- amorphous HfO2 with 6.7 OH per nm², reaction O-H* + GaCl3 → O-GaCl2* + HCl at a full inhibitor layer of aniline (bound by aniline + OH* → C6H6N* + H2O; 4.2 per nm²), 1.19 nm² cell, gas at 10 Pa: transition-state theory on rev-vdW-DF2//r2SCAN+rVV10 (remark: not checked against measurements; one patch of a glass that a learned potential made; with estimated vibrations) log10(k/s⁻¹) from the adsorbed state at 250 °C -2.9
- bare TiN(100) surface, tricarbonyl(trimethylenemethane)ruthenium adsorbed on a full inhibitor layer of 2,2,6,6-tetramethyl-3,5-heptanedione (enol) (bound by Hthd → C11H19O2* + ½ H2; 1.7 per nm²), surface cell area 1.78 nm²: transition-state theory on r2SCAN+rVV10 (remark: not checked against measurements; with estimated vibrations) log10[k_des,mol (s⁻¹)] at 150 °C 12.8